Relaxed structures from a DFT study of randomly placed Pd atoms on Ru sites in Ru (P63/mmc); 12.0 per 100 lattice sites

They can include metastable forms, forms that only their symmetry keeps from distorting, and reference structures, such as a clean host or a free molecule. Many lattices were held, and may come from another functional. Learned potentials proposed many of the starting structures, and made any amorphous part.

A periodic cell (23 Pd and 169 Ru atoms), relaxed in PBEsol with the lattice free:
192
Lattice="5.3848 -9.3208 -8.5188 10.7671 -0.0035 8.5211 -5.3802 -9.3196 8.5206" pbc="T T T"
Ru 5.361 -10.893 -5.326
Pd 6.717 -8.554 -5.35
Ru 4.014 -8.541 -5.325
Ru 2.701 -12.427 -3.205
Ru 5.38 -12.428 -3.211
Ru 4.035 -10.096 -3.193
Ru 6.721 -10.137 -3.211
Ru 9.393 -10.105 -3.231
Ru 2.701 -7.759 -3.196
Ru 5.34 -7.755 -3.204
Pd 8.064 -7.766 -3.213
Ru 4.033 -5.433 -3.187
Ru 2.692 -15.533 -1.073
Ru 1.364 -13.244 -1.096
Ru 4.048 -13.196 -1.076
Ru 6.713 -13.212 -1.11
Ru 2.699 -10.883 -1.1
Ru 5.387 -10.912 -1.11
Ru 8.068 -10.893 -1.096
Pd 6.721 -8.55 -1.062
Ru 1.371 -8.518 -1.07
Ru 4.009 -8.528 -1.088
Ru 2.699 -6.235 -1.069
Ru 5.369 -6.193 -1.069
Pd 1.345 -3.885 -1.063
Ru 4.058 -3.88 -1.071
Pd 10.75 -10.879 -1.048
Ru 9.414 -8.512 -1.041
Pd 12.115 -8.533 -1.029
Ru 8.089 -6.196 -1.002
Ru -0.003 -17.085 1.038
Ru 2.711 -17.077 1.034
Ru 2.704 -12.444 1.041
Pd 4.048 -10.106 1.038
Ru 2.663 -7.738 1.048
Ru 5.391 -7.734 1.031
Ru 4.023 -5.423 1.031
Ru 6.723 -5.443 1.004
Ru 5.375 -3.098 1.031
Ru 1.349 -0.801 1.016
Ru 1.363 -14.769 1.071
Ru 4.042 -14.759 1.051
Ru 6.711 -14.747 1.071
Ru 5.379 -12.461 1.063
Pd 10.785 -12.456 1.071
Pd 0.004 -12.436 1.083
Pd 8.071 -12.42 1.075
Ru 1.349 -10.075 1.109
Ru 6.736 -10.084 1.099
Ru 12.146 -10.089 1.092
Ru 14.816 -10.094 1.081
Ru 9.389 -10.032 1.06
Ru 0.003 -7.77 1.06
Ru 8.082 -7.763 1.097
Ru 10.751 -7.773 1.112
Ru 13.472 -7.759 1.09
Ru 1.338 -5.458 1.082
Ru 9.421 -5.429 1.086
Ru -0.022 -3.102 1.09
Ru 2.703 -3.101 1.082
Ru 4.073 -17.877 3.15
Ru 2.696 -15.507 3.13
Ru 4.021 -13.209 3.128
Ru -0.008 -15.516 3.191
Ru 5.385 -15.546 3.169
Ru 8.07 -15.523 3.154
Ru -1.342 -13.216 3.228
Ru 1.37 -13.204 3.227
Ru 6.714 -13.211 3.213
Ru 9.412 -13.237 3.237
Ru 12.137 -13.242 3.242
Ru -0.002 -10.872 3.217
Ru 2.677 -10.905 3.195
Ru 5.429 -10.907 3.162
Ru 8.052 -10.857 3.226
Pd 10.757 -10.861 3.207
Ru 13.478 -10.884 3.193
Ru 6.754 -8.558 3.199
Ru -1.335 -8.542 3.197
Ru 1.333 -8.538 3.198
Pd 4.031 -8.546 3.194
Ru 9.39 -8.508 3.213
Ru 12.139 -8.525 3.205
Ru 0.012 -6.221 3.197
Ru 2.657 -6.194 3.197
Pd 5.381 -6.208 3.196
Ru 8.11 -6.232 3.213
Ru 10.756 -6.218 3.201
Ru 13.46 -6.224 3.201
Ru -1.342 -3.878 3.203
Ru 1.351 -3.894 3.185
Ru 4.004 -3.855 3.183
Pd 6.745 -3.867 3.193
Ru 9.443 -3.875 3.194
Ru 2.701 -1.577 3.189
Ru 5.361 -1.541 3.165
Ru 5.372 -17.087 5.294
Pd 8.08 -17.085 5.307
Pd 4.047 -14.76 5.321
Ru 6.733 -14.758 5.334
Pd 9.438 -14.77 5.338
Ru 12.146 -14.785 5.332
Ru 1.32 -14.726 5.326
Ru -2.676 -12.431 5.3
Ru 0.02 -12.432 5.326
Ru 2.652 -12.437 5.34
Pd 5.39 -12.434 5.349
Ru 8.087 -12.41 5.322
Ru 10.761 -12.426 5.331
Ru -1.325 -10.095 5.326
Ru 1.338 -10.107 5.325
Pd 4.046 -10.102 5.329
Ru 6.771 -10.094 5.339
Ru 9.401 -10.079 5.33
Ru 12.124 -10.107 5.335
Ru -2.69 -7.772 5.322
Ru -0.004 -7.767 5.312
Ru 8.073 -7.774 5.34
Ru 10.767 -7.78 5.334
Ru 12.106 -5.454 5.301
Ru -1.351 -5.446 5.319
Ru 1.339 -5.444 5.316
Ru 4.033 -5.42 5.311
Ru 9.43 -5.417 5.335
Ru 2.681 -3.11 5.316
Ru 5.351 -3.119 5.316
Ru 10.765 -3.097 5.298
Pd 6.735 -0.796 5.289
Ru 5.411 -7.751 5.369
Ru 2.673 -7.745 5.366
Ru 6.742 -5.463 5.352
Ru 8.11 -3.112 5.355
Ru -2.672 -10.856 7.444
Ru -0.001 -10.874 7.449
Pd 10.766 -10.869 7.446
Ru -1.34 -8.556 7.449
Ru 1.331 -8.561 7.418
Ru 2.669 -6.178 7.424
Ru 3.998 -3.879 7.391
Ru 6.769 -3.885 7.412
Ru 9.462 -17.873 7.478
Ru 5.379 -15.519 7.486
Ru 8.09 -15.506 7.522
Ru 10.781 -15.548 7.489
Ru 1.339 -13.2 7.469
Ru 4.033 -13.213 7.522
Ru 6.743 -13.209 7.503
Ru 9.399 -13.241 7.474
Ru 2.697 -10.857 7.492
Ru 5.414 -10.865 7.521
Ru 8.052 -10.871 7.473
Ru 4.05 -8.562 7.451
Ru 6.75 -8.575 7.461
Ru -4.034 -8.544 7.47
Ru 9.416 -8.518 7.472
Ru 0.017 -6.219 7.453
Pd 5.382 -6.202 7.484
Ru 8.1 -6.219 7.463
Ru 10.749 -6.241 7.456
Ru 9.4 -3.878 7.466
Ru 8.125 -1.59 7.496
Ru 10.756 -1.548 7.46
Ru 6.731 -14.762 9.598
Ru 9.415 -14.775 9.61
Ru 2.699 -12.421 9.56
Ru 5.405 -12.424 9.604
Ru 8.067 -12.43 9.591
Ru -1.348 -10.104 9.579
Ru 1.334 -10.112 9.584
Ru 4.066 -10.114 9.582
Ru 6.743 -10.101 9.607
Ru 9.422 -10.073 9.623
Ru -0.013 -7.762 9.568
Pd 2.703 -7.767 9.566
Ru 5.407 -7.778 9.618
Ru 8.072 -7.767 9.595
Ru 6.764 -5.455 9.621
Ru 4.041 -5.447 9.617
Ru 9.432 -5.438 9.59
Ru 8.094 -3.122 9.601
Ru 6.73 -13.207 11.721
Ru 2.724 -10.864 11.68
Ru 5.396 -10.875 11.719
Ru 8.085 -10.872 11.721
Ru 4.063 -8.57 11.722
Ru 6.74 -8.556 11.721
Ru 1.331 -8.539 11.674
Ru 5.404 -6.222 11.69
Ru 8.076 -6.216 11.714
Ru 6.721 -10.096 13.847
Ru 5.428 -7.793 13.845
Ru 4.08 -10.123 13.86

A periodic cell (23 Pd and 169 Ru atoms), relaxed in PBEsol with the lattice free:
192
Lattice="-8.0735 9.3253 -4.2693 -2.6871 4.657 12.7879 10.7675 9.3274 -0.0008" pbc="T T T"
Ru -6.729 8.544 -3.175
Ru -5.408 10.879 -3.184
Pd -2.687 10.876 -3.224
Ru -4.037 13.237 -3.207
Ru -1.336 13.227 -3.228
Ru 2.689 15.537 -3.214
Ru -0.002 15.553 -3.238
Ru 1.364 17.862 -3.212
Ru -4.029 5.444 -1.108
Ru 1.353 5.44 -1.093
Ru -5.379 7.765 -1.132
Ru -2.705 7.772 -1.11
Ru 0.012 7.766 -1.09
Ru 2.69 7.765 -1.06
Ru -6.738 10.109 -1.121
Ru -4.027 10.092 -1.112
Ru -1.319 10.116 -1.102
Ru 1.339 10.105 -1.075
Ru 4.016 10.1 -1.068
Ru 6.748 10.085 -1.093
Ru -5.383 12.445 -1.111
Ru -2.715 12.426 -1.111
Ru 0.023 12.408 -1.114
Ru 2.697 12.435 -1.077
Ru 8.058 12.441 -1.063
Ru 5.386 12.457 -1.059
Pd -1.345 14.787 -1.086
Ru 1.355 14.76 -1.081
Ru 4.013 14.762 -1.107
Ru 0.018 17.118 -1.08
Ru 2.685 17.078 -1.103
Ru -1.336 5.441 -1.04
Ru -1.335 3.895 1.031
Ru -2.698 6.215 1.024
Ru 0.012 6.198 1.038
Ru 5.378 6.239 1.021
Pd -6.729 8.539 1.028
Ru -8.086 10.897 1.042
Pd -5.387 10.891 1.031
Ru -6.714 13.218 1.026
Ru 1.364 13.204 1.044
Ru -4.043 13.261 1.009
Ru 2.649 15.507 1.037
Ru 1.33 17.849 1.027
Ru 0.02 1.556 1.101
Ru 1.337 3.892 1.068
Ru 2.707 6.221 1.054
Ru -4.034 8.53 1.056
Pd -1.343 8.541 1.052
Ru 4.011 8.534 1.057
Ru 6.733 8.514 1.071
Ru 1.37 8.562 1.058
Pd -2.695 10.88 1.057
Ru 0.049 10.878 1.07
Ru 2.653 10.89 1.063
Pd 5.372 10.876 1.063
Pd 8.083 10.883 1.068
Pd -1.335 13.213 1.068
Ru 4.008 13.205 1.056
Ru 6.745 13.25 1.071
Pd 5.381 15.532 1.05
Ru -2.724 15.578 1.089
Ru 0.035 15.576 1.093
Ru -1.345 17.85 1.054
Ru 0.004 3.098 3.209
Ru -4.064 5.45 3.228
Pd -1.351 5.445 3.176
Ru 1.388 5.439 3.157
Ru 4.022 5.458 3.187
Ru -5.346 7.742 3.244
Ru -2.723 7.773 3.161
Ru 0.042 7.793 3.153
Ru 2.69 7.761 3.195
Ru 5.364 7.793 3.183
Pd -6.722 10.098 3.237
Ru -3.979 10.07 3.24
Ru -1.338 10.118 3.233
Ru 1.352 10.087 3.2
Ru 4.036 10.085 3.225
Ru 6.727 10.096 3.234
Ru 9.427 10.089 3.198
Ru -8.094 12.449 3.173
Ru 0.008 12.438 3.221
Ru 2.699 12.435 3.2
Ru 8.063 12.424 3.186
Pd -5.36 12.452 3.21
Ru 5.378 12.451 3.223
Ru 1.337 14.739 3.195
Ru 4.045 14.734 3.211
Ru -4.01 14.774 3.196
Ru -1.337 14.776 3.215
Ru -2.69 17.103 3.188
Ru -0.016 17.11 3.201
Pd 2.683 17.066 3.212
Ru 1.327 19.434 3.223
Ru -2.674 12.442 3.251
Ru -1.36 3.879 5.342
Pd 0.026 6.192 5.341
Ru 2.73 6.198 5.338
Pd -1.331 8.543 5.33
Ru 4.035 8.538 5.329
Ru 1.371 8.557 5.322
Ru -2.673 10.911 5.334
Ru 0.014 10.894 5.335
Ru 2.696 10.861 5.292
Ru 5.356 10.869 5.331
Pd 8.076 10.887 5.334
Ru -9.422 13.214 5.297
Ru -6.729 13.196 5.341
Ru -1.341 13.211 5.325
Ru 1.33 13.201 5.289
Ru 4.053 13.212 5.301
Ru 6.736 13.239 5.331
Ru -5.354 15.523 5.317
Ru 5.383 15.503 5.329
Ru -2.681 15.555 5.323
Ru 0.005 15.555 5.313
Ru -4.012 17.868 5.324
Ru -1.358 17.869 5.337
Ru 0.002 20.193 5.325
Ru -2.716 6.178 5.365
Pd -4.046 8.547 5.364
Ru -8.081 10.879 5.352
Ru -5.373 10.895 5.382
Ru -4.017 13.215 5.357
Ru 2.689 15.52 5.368
Ru 1.361 17.882 5.353
Ru 4.026 17.868 5.383
Ru 2.701 7.759 7.425
Ru 1.34 10.089 7.421
Ru -8.066 12.409 7.44
Ru 5.409 12.427 7.449
Ru -6.706 14.754 7.418
Ru -4.025 14.76 7.428
Ru -1.331 14.76 7.444
Ru 1.317 14.768 7.427
Ru 4.06 14.763 7.43
Ru -5.361 17.101 7.448
Ru 2.689 17.092 7.44
Ru -1.341 5.419 7.476
Ru 1.355 5.447 7.503
Ru -5.401 7.741 7.476
Ru -2.678 7.747 7.492
Ru 0.017 7.762 7.501
Ru -6.722 10.11 7.455
Ru -4.022 10.125 7.464
Ru -1.349 10.103 7.501
Ru 4.036 10.079 7.473
Ru 6.732 10.099 7.495
Ru -5.371 12.437 7.465
Ru -2.673 12.441 7.451
Ru -0.014 12.434 7.452
Pd 2.696 12.431 7.452
Ru 8.085 12.42 7.496
Ru 6.716 14.763 7.464
Ru -2.689 17.093 7.458
Ru 0.011 17.086 7.459
Ru -1.339 19.439 7.45
Ru 1.349 19.426 7.457
Ru 0.002 21.728 7.456
Ru -2.69 6.195 9.556
Ru -0.002 6.205 9.565
Ru -1.333 8.524 9.599
Pd 1.353 8.545 9.599
Pd -4.026 8.55 9.592
Ru -8.069 10.876 9.578
Ru -5.393 10.892 9.583
Ru -2.683 10.91 9.589
Ru 0.005 10.906 9.587
Ru 2.701 10.89 9.619
Ru 5.377 10.89 9.58
Ru -6.735 13.183 9.57
Ru -4.013 13.192 9.603
Ru -1.336 13.194 9.589
Ru 1.324 13.194 9.622
Ru 4.06 13.188 9.624
Ru 6.738 13.207 9.591
Ru -2.653 15.537 9.578
Ru -0.03 15.541 9.586
Pd 2.69 15.533 9.586
Ru 5.394 15.522 9.593
Ru -1.338 17.872 9.581
Ru 1.354 17.883 9.584
Ru 4.029 17.892 9.589
Pd -1.34 5.43 11.713
Ru 1.351 10.097 11.744
Ru 4.046 10.1 11.713
Ru 2.692 12.446 11.717
Ru 5.397 12.431 11.723
Ru 6.72 14.761 11.691
Ru -2.693 7.77 11.759
Ru 0.013 7.78 11.772

A periodic cell (23 Pd and 169 Ru atoms), relaxed in PBEsol with the lattice free:
192
Lattice="1.3403 -2.3245 12.793 -12.1169 -6.9927 0.0023 6.7285 -11.6475 -4.2718" pbc="T T T"
Ru -5.381 -17.086 -3.258
Ru 4.032 -10.092 -3.289
Ru -2.688 -17.073 -3.202
Ru -1.36 -14.777 -3.201
Ru 1.349 -14.774 -3.207
Ru -4.027 -14.749 -3.239
Pd 0.003 -12.431 -3.197
Ru 2.695 -12.43 -3.202
Ru 5.389 -12.43 -3.191
Ru -4.015 -17.874 -1.079
Pd -5.372 -15.518 -1.066
Ru -2.67 -15.533 -1.072
Ru -0.006 -15.527 -1.084
Ru -6.747 -13.211 -1.062
Ru -4.022 -13.191 -1.083
Ru 1.342 -13.239 -1.053
Ru 4.034 -13.242 -1.11
Ru -5.4 -10.869 -1.125
Ru -2.682 -10.906 -1.069
Pd 2.695 -10.876 -1.057
Pd 5.393 -10.86 -1.085
Ru -6.729 -8.542 -1.062
Ru -4.046 -8.529 -1.095
Ru 4.02 -8.505 -1.07
Ru -2.697 -6.208 -1.082
Ru 1.349 -3.883 -1.061
Ru -1.358 -13.208 -1.045
Ru -8.075 -10.876 -1.043
Ru -0.015 -10.856 -1.027
Ru -1.372 -8.534 -0.996
Ru 1.338 -8.536 -1.035
Ru -0.006 -6.202 -1.025
Ru 2.682 -6.228 -1.038
Ru 1.356 -14.784 1.04
Ru -0.012 -12.415 1.012
Ru 2.688 -12.449 1.046
Ru -2.701 -7.752 1.045
Ru -0.006 -7.755 1.042
Ru 2.7 -7.773 1.045
Ru -4.063 -5.428 1.032
Ru -1.348 -5.444 1.038
Ru 0.006 -3.103 1.043
Ru -5.369 -17.066 1.123
Ru -2.703 -17.077 1.062
Ru -6.748 -14.763 1.103
Ru -4.021 -14.775 1.096
Ru -1.356 -14.737 1.069
Ru -8.101 -12.429 1.066
Pd -5.398 -12.437 1.07
Ru -2.664 -12.438 1.073
Pd 5.375 -12.423 1.077
Ru -9.409 -10.093 1.067
Ru -6.769 -10.076 1.074
Pd -4.04 -10.09 1.056
Ru -1.332 -10.101 1.061
Ru 1.328 -10.109 1.077
Ru 4.036 -10.047 1.112
Ru -10.763 -7.766 1.063
Ru -8.082 -7.776 1.059
Ru -5.404 -7.748 1.068
Ru -6.732 -5.449 1.061
Ru 1.352 -5.434 1.068
Ru -2.695 -3.133 1.08
Ru 0.015 -1.577 3.128
Ru -4.048 -17.872 3.167
Ru -1.339 -17.858 3.155
Ru -0.016 -15.564 3.152
Ru 2.674 -15.563 3.18
Ru -5.39 -15.519 3.204
Ru -2.698 -15.525 3.166
Ru -6.745 -13.208 3.234
Ru -4.018 -13.198 3.225
Ru -1.356 -13.183 3.198
Pd 1.332 -13.192 3.172
Ru 4.03 -13.181 3.224
Ru 6.737 -13.165 3.249
Ru -8.091 -10.893 3.193
Ru -2.695 -10.876 3.224
Ru -0.034 -10.866 3.193
Ru 2.714 -10.878 3.186
Ru 5.384 -10.859 3.216
Ru -4.06 -8.562 3.192
Ru -1.36 -8.571 3.174
Ru -9.428 -8.533 3.206
Ru -6.748 -8.542 3.2
Pd 1.346 -8.539 3.187
Ru 4.048 -8.532 3.206
Ru -8.087 -6.216 3.196
Ru -5.413 -6.215 3.214
Pd -2.704 -6.203 3.172
Ru 0.005 -6.191 3.204
Ru 2.689 -6.194 3.193
Ru -4.06 -3.868 3.188
Ru -1.334 -3.873 3.173
Ru 1.344 -3.873 3.152
Ru -5.395 -10.848 3.254
Ru -4.056 -19.431 5.32
Ru -5.406 -17.08 5.319
Pd -2.701 -17.088 5.317
Ru 0.009 -17.108 5.324
Ru -6.738 -14.757 5.313
Pd 1.332 -14.758 5.331
Ru -4.034 -14.728 5.336
Ru -1.358 -14.75 5.28
Ru 4.036 -14.737 5.32
Ru -8.099 -12.423 5.296
Ru -5.374 -12.422 5.295
Ru -2.702 -12.418 5.311
Ru -0.032 -12.383 5.328
Ru 2.721 -12.403 5.317
Ru 5.381 -12.417 5.339
Ru -9.41 -10.093 5.332
Ru -6.756 -10.094 5.337
Ru -4.055 -10.106 5.337
Ru -1.338 -10.11 5.33
Ru 1.327 -10.09 5.324
Ru 4.047 -10.094 5.293
Ru -10.747 -7.751 5.324
Ru -8.078 -7.773 5.331
Ru -5.412 -7.777 5.321
Pd -2.701 -7.772 5.345
Ru 0.007 -7.763 5.333
Ru -6.741 -5.441 5.319
Ru -1.344 -5.44 5.342
Ru 1.367 -5.437 5.333
Ru -2.74 -3.13 5.287
Pd 0.016 -3.112 5.314
Ru 2.681 -7.743 5.368
Ru -4.066 -5.406 5.352
Ru -5.37 -15.556 7.421
Pd -6.732 -13.192 7.449
Ru 1.37 -13.195 7.414
Ru 4.022 -13.203 7.449
Pd 2.7 -10.86 7.442
Ru -2.706 -10.846 7.449
Ru -0.027 -10.838 7.409
Ru 1.311 -8.518 7.426
Ru 4.029 -8.545 7.439
Ru 0.032 -6.239 7.416
Ru -1.339 -17.861 7.48
Ru -4.068 -17.849 7.485
Ru -2.708 -15.54 7.478
Ru 0.004 -15.547 7.467
Ru 2.674 -15.534 7.458
Ru -4.049 -13.186 7.469
Pd -1.367 -13.208 7.45
Ru 6.748 -13.182 7.457
Ru -8.104 -10.851 7.461
Ru -5.383 -10.855 7.471
Ru 5.4 -10.849 7.452
Ru -9.419 -8.552 7.463
Ru -4.054 -8.56 7.489
Ru -6.739 -8.543 7.458
Ru -1.341 -8.533 7.51
Ru -5.396 -6.217 7.462
Ru -2.739 -6.219 7.453
Ru 2.677 -6.201 7.468
Pd -1.356 -3.874 7.46
Ru 1.381 -3.879 7.493
Ru -5.399 -17.107 9.577
Pd -6.738 -14.757 9.606
Ru -4.02 -14.758 9.594
Ru -1.39 -14.779 9.612
Ru -8.121 -12.411 9.631
Ru -5.374 -12.397 9.623
Ru -2.727 -12.414 9.629
Pd -0.012 -12.412 9.6
Ru 2.732 -12.417 9.598
Ru -9.411 -10.101 9.601
Ru -6.748 -10.087 9.6
Ru -4.048 -10.089 9.605
Ru -1.387 -10.079 9.595
Pd 1.332 -10.068 9.618
Ru 4.039 -10.116 9.63
Ru -8.062 -7.767 9.6
Ru -5.39 -7.772 9.6
Ru -2.72 -7.78 9.588
Ru 0.015 -7.759 9.591
Ru 2.67 -7.74 9.587
Ru -4.061 -5.46 9.599
Pd -1.344 -5.46 9.597
Ru 1.358 -5.438 9.598
Ru 0.011 -3.063 9.597
Ru -8.098 -10.861 11.735
Ru -9.418 -8.54 11.726
Ru -6.737 -8.545 11.728
Ru -4.041 -8.534 11.735
Ru -5.403 -6.205 11.727
Ru -2.723 -6.242 11.746
Pd -1.347 -3.875 11.736
Ru 1.364 -3.872 11.724
Ru 0.018 -6.23 11.76
